{"compound": "aqueous half-reaction [SnF(OH)3(H2O)2] + 2 e⁻ ⇌ [SnF(OH)3]²⁻ + 2 H2O", "method": "PBE0-D3(BJ)/SMD//B3LYP-D4 with no outer waters and a literature proton hydration energy", "remark": "the same calculation in ωB97M-V/SMD missed its lab check; the method's mean absolute error on like measurements is 0.38 V", "E° vs SHE [V]": -0.59}
{"compound": "diamond cubic silicon", "space_group": "Fd-3m, #227", "system": "substitutional Te paired with substitutional C, charge 0, C3v symmetry, atom: the defect's C, with 3 Si as neighbours", "method": "r²SCAN", "Einstein wavenumber ν̃_E in the stiffest direction with the remaining atoms held fixed [cm-1]": 714, "Einstein wavenumber along the intermediate principal axis (all other atoms fixed) [cm-1]": 698, "ν̃_E (softest axis, all other atoms fixed) [cm-1]": 327}
{"compound": "HfZrO4", "space_group": "P21", "system": "Cu on Zr's site, an ordered alloy", "method": "HSE06", "Cu–O nearest-neighbour bond length for charge +3 [Å]": 1.80, "Cu off-site displacement, q = +3 [Å]": 0.84, "Cu–O nearest-neighbour bond length for charge +1 [Å]": 1.90, "Cu off-site displacement, q = +1 [Å]": 0.46, "Cu–O nearest-neighbour bond length for charge -1 [Å]": 1.94, "Cu off-site displacement, q = -1 [Å]": 0.32}
{"compound": "GeH2 adsorbed on bare Cu(111)", "system": "coverage 1.14 per nm², intact", "method": "vdW-DF2", "remark": "at best metastable, as a reacted form is lower in r2SCAN+rVV10", "length of the shortest adsorbate-to-surface Ge-Cu bond [Å]": 2.54}
{"compound": "5-fold site on the GaF3(01-12) surface", "system": "reaction Ga* + 3 F* + Hhfac(g) → Ga vacancy + GaF2(hfac)(g) + HF(g) at a top Ga atom (originally bonded to 5 F), surface area of 2.01 nm² per cell", "method": "RPBE//r²SCAN+rVV10", "remark": "r2SCAN+rVV10 missed its lab check on which materials etch", "overall ΔE per removed atom [eV]": 1.78}
{"compound": "Al/Ni-terminated NiAl(110): Al(Me-amd)Cl2* -> AlCl2* + Me-amd*", "system": "Me-amd: N,N'-dimethylacetamidinate", "method": "RPBE//rev-vdW-DF2", "remark": "the reactant is unbound in this method, so this means little", "ETS − EIS, with the adsorbed reactant as initial state [eV]": 0.54}
{"compound": "atomic Cl adsorbed on Pt(111), with a quarter layer of O in fcc hollows (2×2)", "system": "adsorbate loading of 0.94 per nm²", "method": "RPBE", "remark": "not checked against measurements", "Ead (negative values indicate attraction to the surface) [eV]": -2.06, "binding energy relative to ½ Cl2 (negative = more stable than ½ Cl2) [eV]": -0.77}
{"compound": "glassy InGaZnO4", "system": "H atom (neighbours Zn at 1.71 Å (which has 4 O), Zn at 1.80 Å (4 O); nearest O at 2.58 and 2.69 Å) at an O vacancy holding two H (charge 0; as two H on metals; the missing O was bonded to 2 In, 1 Ga and 1 Zn; nearest metals Ga at 2.1 Å, In at 2.2 Å, Zn at 2.3 Å, In at 2.5 Å and Zn at 3.2 Å)", "method": "LAK on r²SCAN geometries", "remark": "such values missed their lab check, which had only other elements; a learned potential made the glass; the sign means little, as η is near 1", "²H quadrupole coupling constant C_Q [MHz]": -0.032, "quadrupolar asymmetry parameter ηQ": 0.98}
{"compound": "4H-SiC", "space_group": "P63mc", "system": "As on Si's site next to interstitial O, 4H polytype, charge +1, C1 symmetry, local vibrational mode: the only one, an asymmetric C-O-Si stretch", "method": "r²SCAN", "fractional contribution of the defect's oxygen atom to the kinetic energy of the mode": 0.60, "fraction of the mode's kinetic energy on a C atom 1.38 Å from the defect's O atom": 0.34, "fraction of the mode's kinetic energy on a Si atom 1.60 Å from the defect's O atom": 0.04, "angle of the mode eigenvector to the crystallographic c axis at the defect's oxygen atom [deg]": 9}
{"compound": "electron-attachment-induced fragmentation of vapor-phase InH2Br into InHBr⁻ and neutral H", "method": "CCSD(T)//ωB97X-D3(BJ)", "remark": "not checked against measurements", "thermochemical threshold Eth(0 K) [eV]": 0.62}
{"compound": "wurtzite Al0.67Sc0.33N with 18.8% Be on the cation sublattice compensated by V_N on 6.25% of N sites", "system": "relaxed lattice parameters and positions (zero stress), one Al23Sc16Be9N45 SQS, no configurational averaging", "method": "LDA", "√(C33^D/ρ) [km s⁻¹]": 8.12}
{"compound": "OsAl", "space_group": "Pm-3m", "system": "Os vacancy", "method": "r²SCAN", "remark": "not checked against measurements; uses lower magnetic states in which it wasn't relaxed", "volume of migration [Å3]": 3.7, "harmonic transition state theory (hTST) attempt frequency [THz]": 0.74, "magnitude of the unstable-mode frequency at the saddle point [THz]": 2.5}
{"compound": "rutile TiO2", "space_group": "P42/mnm", "system": "Br on O's site", "method": "DD-RSH-CAM", "remark": "this method missed its lab check on levels", "ZPL position for hole capture by a center of charge 0 [eV]": 3.47, "dFC (hole capture, initial charge state 0) [eV]": 0.94, "⟨ħω⟩ (h⁺ capture, initial q = 0) [meV]": 84, "lower limit of the Huang-Rhys parameter for hole capture at q = 0": 11.3, "classical barrier for nonradiative hole capture in charge state 0 [eV]": 1.68, "PL peak position for radiative hole capture by the 0 charge state [eV]": 2.52}
{"compound": "gas-phase ligand exchange between TiCl4 and Al(N(CH3)2)3 to form Ti(N(CH3)2)Cl3 and Al(N(CH3)2)2Cl", "method": "r²SCAN-D4//ωB97X-D3(BJ)", "remark": "not checked against measurements", "heat of reaction ΔH at 298 K [kJ mol⁻¹]": -51.5}
{"compound": "one Li atom on free-standing monolayer h-BN with a single B vacancy whose 3 rim atoms are replaced by O", "method": "HSE06+rVV10 on r²SCAN+rVV10 geometries", "remark": "the same calculation in r2SCAN+rVV10 missed its lab check", "Eb at the lowest-energy site, relative to the free atom (positive = bound) [eV]": 1.07, "energy of the transition state for crossing the sheet, with the free atom as zero [eV]": -0.25, "energy at the most stable site relative to an adatom on the pristine sheet [eV]": -0.94, "transition-state energy for passing through the sheet, relative to an adatom on the pristine sheet [eV]": -0.11}
{"compound": "a-InGaZnO (In:Ga:Zn = 1:3:2)", "system": "In atom (bonded to 5 O at 2.05 to 2.25 Å), undefected host, quenched structure no. 5", "method": "r²SCAN", "remark": "such values missed their lab check, which had only other elements; a learned potential made the glass; the sign means little, as η is near 1", "¹¹⁵In nuclear quadrupole coupling constant (C_Q) [MHz]": -251, "quadrupolar asymmetry parameter ηQ": 0.94}